| Formula | Space group | Case | experimental value | Functional | Remark | Result |
|---|---|---|---|---|---|---|
| tetragonal ordered RuPdSb₀.₅As₀.₅ | P4̄m2 | - | - | optB86b-vdW | - | volume 17.3 Å³/atom |
| (110)-oriented tetragonal MoZr₂Mg surface | P4/mmm | 9.6 Å film | - | r²SCAN | - | work function 4.18 eV |
| rhombohedral Ga₄Zr₈B₃C | R3̄m | - | - | HSE06 | doubtful: it includes the strain energy of another functional's geometry | energy of mixing from Zr2GaC and Zr2GaB in the R-3m structure 0.225 meV/atom |
| orthorhombic FeReP | Pnma | - | - | PET-OMat-S (machine-learned potential) | - | lowest optical phonon at the zone centre (negative if imaginary) 107.4 cm⁻¹ |
| (110)-oriented cubic SnFeMn₂ surface | F4̄3m | 8.4 Å film | - | PET-OMat-S (machine-learned potential) | - | surface energy 1.32 J/m2 |
| orthorhombic SnInNi₂ | Pmm2 | neutral Sn vacancy defect (site 3 of 3), 24-atom cell | - | AM05 | - | density of states within about 0.4 eV of the Fermi level 0.559 states/eV per atom |
| trigonal magnesium orthosilicate | P3̄m1 | - | Mg2SiO4 (forsterite, Pnma): band gap = 8.4 eV (single crystal) | r2SCAN0 | - | calculated widest gap near the Fermi level 7.869 eV; calculated gap between filled and empty levels 7.869 eV |
| (112̄0)-oriented hexagonal In₃Ag surface | P6̄m2 | 6.5 Å film | - | r2SCAN+D3(BJ) | doubtful: the cells may differ in a second way, such as a distortion that only some of them made, so their differences needn't come from the stated change | work function 4.05 eV |
| tetragonal In₄AgAu | P4/mmm | neutral Au vacancy defect, 24-atom cell | - | r²SCAN | - | mean outward shift of the defect site's first shell of neighbours -0.132 Å; largest shift of a host atom 0.132 Å |
| tetragonal Sn₃Pd₄LaBa₂ | P4̄m2 | neutral Pd vacancy defect (site 2 of 3), 30-atom cell, from the pure elements | - | r²SCAN | - | formation energy 1.29 eV |
| trigonal potassium hexachloroniobate(IV) | P3̄m1 | (0001)-oriented surface, 11.3 Å film | - | LDA | - | work function 4.33 eV |
| TaRh2Ni | P4/mmm | neutral Ni vacancy, 32-atom cell | - | HSE06 | - | density of states within about 0.4 eV of the Fermi level 0.538 states/eV per atom |